GGA-PBEsol gives ordered TiSi0.5Ge0.5O4 (I-4m2, no. 119) a lowest optical phonon at the zone centre (negative if imaginary) of 120.4 cm⁻¹, a mean electronic relative permittivity of 5.956, a long-wavelength refractive index (mean over directions) of 2.440 and a birefringence (extraordinary less ordinary index) of 0.016.
PET-OMat-S (machine-learned potential) predicts that ordered NbPtGe0.5Si0.5 (Pmc21, no. 26) has a lowest optical phonon at the zone centre (negative if imaginary) of 75.77 cm⁻¹.
PET-OMat-S (machine-learned potential) predicts that NiCo4RuNb4 (P4/mmm, no. 123) has a lowest optical phonon at the zone centre (negative if imaginary) of 56.71 cm⁻¹.
r2SCAN+D3(BJ) predicts that C6H4ClNO2 (P1, no. 1) has a lowest optical phonon at the zone centre (negative if imaginary) of 69.40 cm⁻¹.
MACE-MPA-0 (machine-learned potential) predicts that Ni3Pt2B2 (C2/m, no. 12) has a lowest optical phonon at the zone centre (negative if imaginary) of 84.18 cm⁻¹.
vdW-DF-cx predicts that Mg2Pb (Fm-3m) has a lowest optical phonon at the zone centre (negative if imaginary) of 183.7 cm⁻¹.
PET-MAD-S 1.6 (machine-learned potential) gives InAl2GaAs2Bi2 (Cm) a lowest optical phonon at the zone centre (negative if imaginary) of 37.40 cm⁻¹.
r2SCAN+D3(BJ) predicts that C7H5IO2 (P21) has a lowest optical phonon at the zone centre (negative if imaginary) of 27.16 cm⁻¹.
MACE-MPA-0 (machine-learned potential) gives AuIr3 (I4/mmm, no. 139) a lowest optical phonon at the zone centre (negative if imaginary) of 95.15 cm⁻¹.
PET-OMat-S (machine-learned potential) predicts that Sr2Mn4GaSi3 (Amm2) has a lowest optical phonon at the zone centre (negative if imaginary) of 75.85 cm⁻¹.
SOGGA gives ordered Cs2Mg0.5Cd0.5Pb (C2/m, no. 12) a lowest optical phonon at the zone centre (negative if imaginary) of 31.73 cm⁻¹.
PET-OMat-S+D3(BJ) (machine-learned potential) gives Hf2TiS5Se (Cm, no. 8) a lowest optical phonon at the zone centre (negative if imaginary) of -59.70 cm⁻¹.
GGA-PBEsol predicts that Al2GaAs3 (P3m1, no. 156) (same cell size and shape as GaAl2P3) has a lowest optical phonon at the zone centre (negative if imaginary) of 44.40 cm⁻¹, a mean electronic relative permittivity of 9.975 and a long-wavelength refractive index (mean over directions) of 3.158.
PET-MAD-S 1.6 (machine-learned potential) gives Pb5CdSe3S3 (P4/mmm) a lowest optical phonon at the zone centre (negative if imaginary) of -28.97 cm⁻¹.
PET-MAD-S 1.6 (machine-learned potential) gives MoAl4 (I4/m) a lowest optical phonon at the zone centre (negative if imaginary) of 215.9 cm⁻¹.
PET-OMAD-S (machine-learned potential) gives Hg2Au4Ca (I4/mmm, no. 139) a lowest optical phonon at the zone centre (negative if imaginary) of 29.15 cm⁻¹.